SCAN run on K4AgAuSb2 (space group C2/m, #12) (remark: doubtful: it includes the strain energy of another functional's geometry) finished: energy of mixing ΔE_mix (reference states: K2AuSb and K2AgSb, both in space group Cmcm) = -1.043 meV per atom